Computed values

non-polar orthorhombic (Pbcn) HfO2 with Mg on 6.25% of the cation sites and Mo on 6.25% of the cation sites (stress-free, one quasi-random Hf28Mg2Mo2O64 cell) was studied in PBEsol (remark: not checked against measurements), where its pseudocubic lattice parameter, shortest axis equals 4.879 Å, its intermediate pseudocubic lattice constant equals 5.183 Å and its maximum pseudocubic lattice parameter equals 5.710 Å.
Within r2SCAN, a Zn atom (bonded to 4 O; to 5 O without the defect; 3.28 Å from the defect) at interstitial H (charge +1; as a hydroxyl; nearest metals Ga at 2.4 Å, Zn at 2.6 Å, Zn at 2.6 Å, Ga at 2.8 Å and Zn at 3.1 Å) in amorphous oxide with a metal composition of In:Ga:Zn = 1:3:6 (remark: such values missed their lab check; a learned potential made the glass) is found to have a ⁶⁷Zn quadrupole coupling constant (C_Q) of 36.3 MHz and an asymmetry ηQ of the quadrupole coupling tensor of 0.45.
Within r2SCAN, an In atom (bonded to 6 O; 2.52 Å from the defect) at interstitial H (charge -1; as a hydroxyl; nearest metals In at 2.3 Å, Zn at 2.5 Å, In at 2.5 Å, In at 2.7 Å and Zn at 3.0 Å) in amorphous In-Ga-Zn oxide (In:Ga:Zn = 5:1:3) (remark: not checked against measurements; a learned potential made the glass; metals trap two of the electrons, and in HSE06 such forms are almost never as stable as charge +1; includes a lasting rearrangement of the glass; without the cell's charged background, about 0.2 eV higher per unit of positive charge; with the core hole its sign may differ) is found to have an In 1s binding energy shift in the initial-state approximation, relative to the In mean in the pristine film of 0.04 eV and a change in the atom's initial-state In 1s binding energy on introducing the defect of -0.20 eV.
A C atom (in C6H18HfN3; bonded to 3 H and N; one of 6 alike) of the adsorbed product of the step S-H* + Hf(NMe2)4 → S-Hf(NMe2)3* + HNMe2 on zinc-blende ZnS(110) with 1 H₂S per top Zn (⅓ dissociated into SH and H) (coverage 0.82 per nm²) was studied in HSE06 ΔSCF on r2SCAN+rVV10 geometries (remark: not checked against measurements; the surface is metastable, as it has a lower form; the product may have lower forms), where its core-level C 1s binding-energy shift relative to C bonded to 3 H and N in gaseous Hf(NMe2)4, a mean over 8 such atoms equals -0.71 eV.
an Cr-atom interstitial in amorphous SiCN:H film material with hydrogen concentration of 39 at.% (charge +2, Fermi level at mid-gap, mean over cells' lowest sites) was studied in HSE06 on r2SCAN geometries (remark: not checked against measurements; the glass is a bond-switching model; the glass settled further in some cells), where its insertion energy relative to an isolated Cr atom equals -0.28 eV.
Within HSE06, Cd substituting for Ge in rutile GeO₂ (charge -1, spin 1/2, about D2h symmetry, nucleus: O with 2 Ge at 1.83 to 1.85 Å and 1 Cd at 2.07 Å, 2.07 Å from the atom with the most spin, mean of 4 alike) is found to have a ¹⁷O isotropic hyperfine coupling constant of -42.1 MHz, a uniaxial hyperfine constant b of the oxygen-17 nucleus (A∥ = a + 2b) of -30.9 MHz, a quadrupolar coupling constant χ of oxygen-17 of 8.48 MHz, an asymmetry of the EFG tensor of 0.33, a ∫(ρ↑ − ρ↓) dV over the atom's Voronoi cell of 0.179 electrons and an integrated s spin density inside the atomic PAW sphere of 0.006 electrons.
A Zn atom (bonded to 4 O; 3.87 Å from the defect) (the lower in coupling of 2 such) at interstitial H (charge +1; as a hydroxyl; nearest metals Zn at 2.4 Å, Zn at 2.4 Å, Zn at 2.6 Å, Zn at 2.6 Å and In at 2.7 Å) in In-Zn-O in the amorphous phase (In:Zn at. ratio 1:5) was studied in r2SCAN (remark: such values missed their lab check; a learned potential made the glass; the sign means little, as η is near 1), where its ⁶⁷Zn quadrupole coupling constant (C_Q) equals -22.8 MHz and its asymmetry ηQ of the quadrupole coupling tensor equals 1.
Within LAK with a full core hole on r2SCAN geometries, an O atom (neighbours Ga at 1.89 Å (which has 6 O), Ga at 1.89 Å (4 O), Ga at 1.94 Å (4 O)) in amorphous Ga-Zn oxide (Ga:Zn = 5:1) (defect-free, quenched sample 6, 1 eV broadening, energy scale calibrated to ZnO's measured peak) (remark: not checked against measurements; a learned potential made the glass) is found to have a cross section at the 1st of 3 maxima in the O K-edge NEXAFS spectrum of 0.99 Mb, an O K-edge absorption cross section at the 2nd of 3 peaks of 0.68 Mb and a σ_peak (O K-edge XAS, peak 3 of 3) of 0.45 Mb.
B₂H₆ adsorbed on the hydroxylated (0001) surface of wurtzite ZnO with 5.6 bridging OH per nm² (coverage 0.92 per nm², intact) was studied in r2SCAN+rVV10 (remark: the slab has an unscreened polarization field; at best metastable, as a reacted form is lower in r2SCAN+rVV10), where its Bader charge on the adsorbate (net, positive for electron loss) equals -0.04 e and its ΔE_vac on adsorption equals 0.11 eV.
a ferroelectric o-phase (Pca21) HfO₂ (001) layer between two grounded Mo (110) contacts (8 cation planes thick, bcc Mo strained to fit the film, abrupt single-domain model, polarization counted from cubic fluorite, with 1 O added for each outermost cation at its top interface, polarized away from the top interface) was studied in r2SCAN+rVV10 (remark: not checked against measurements), where its Pz(film center)/Pz(bulk) equals 100 %.
Within harmonic transition-state theory on rev-vdW-DF2, SiH₃SiH₂SiH₂* → SiH₃SiH₂* + SiH₂* on Co/Si-terminated CoSi₂(110) (remark: this method missed its lab check on barriers; a bond is so stretched that an adsorbate may be little more than its pieces; the barrier may be far too high, as the path may not begin at the reactant's lowest pose) is found to have a log10 k_fwd (s⁻¹) at 200 °C of 4.9, a log10 k_fwd (s⁻¹) at 300 °C of 6.3, a log10 k_fwd (s⁻¹) at 400 °C of 7.3 and a log10 of the backward rate constant in site⁻¹ s⁻¹ at 300 °C and unit coverages of 3.2.
A Ga atom (with a share of the trapped electrons; neighbours O at 1.83, 1.97 and 2.00 Å; nearest metal Ga at 2.46 Å; 2.41 Å from the defect) at interstitial H (charge -1; as a hydroxyl; nearest metals Zn at 2.4 Å, Ga at 2.4 Å, Ga at 2.4 Å, Zn at 2.5 Å and Ga at 2.6 Å) in amorphous Ga-Zn oxide (Ga:Zn = 2:1) was studied in r2SCAN (remark: such values missed their lab check; a learned potential made the glass; metals trap two of the electrons; includes a lasting rearrangement of the glass), where its ⁷¹Ga QCC (C_Q) equals -31.8 MHz and its asymmetry ηQ of the quadrupole coupling tensor equals 0.69.
Vacancy-mediated vanadium diffusion in W₂C in No. 162 (on W's site, paired with a vacancy of W) was studied in PBEsol on r2SCAN geometries (remark: the same calculation in r2SCAN missed its lab check), where its Q at fixed vacancy concentration equals 2.63 eV.
Within HSE06 on r2SCAN geometries, a Zn atom (bonded to 3 O; to 4 O without the defect; 2.54 Å from the defect) at an O vacancy holding one H (charge +1; as H on metal; the missing O was bonded to 1 Ga and 3 Zn; nearest metals Ga at 1.8 Å, Zn at 2.1 Å, Zn at 2.4 Å, Zn at 2.5 Å and In at 3.2 Å) in amorphous oxide with a metal composition of In:Ga:Zn = 3:2:1 (remark: such values missed their lab check; a learned potential made the glass) is found to have a ⁶⁷Zn quadrupole coupling constant (C_Q) of 58.2 MHz.
Within r2SCAN-D4/SMD//B3LYP-D4 with no outer waters, the aqueous equilibrium [MoO3(C3H2O4)(H2O)]²⁻ + C3H4O4 ⇌ [MoO2(C3H2O4)(C3H3O4)(OH)]²⁻ + H2O (ligand, in any protonation state: malonate) (remark: not checked against measurements, and ωB97M-V/SMD's mean absolute error on binding constants is 9.3 log units) is found to have a logarithm of the equilibrium constant (log_10 K) at 25 °C of 6.3.
Within HSE06 on r2SCAN geometries, an O atom (bonded to 4 Ga; to 3 Ga without the defect; 2.59 Å from the defect) at an O vacancy holding two H (charge 0; as two H on metals; the missing O was bonded to 3 Ga; nearest metals Ga at 1.8 Å, Ga at 1.9 Å, Ga at 2.0 Å, Ga at 2.8 Å and Ga at 3.2 Å) in amorphous form of Ga₂O₃ (remark: such values missed their lab check; a learned potential made the glass) is found to have a C_Q(¹⁷O) of -4.16 MHz.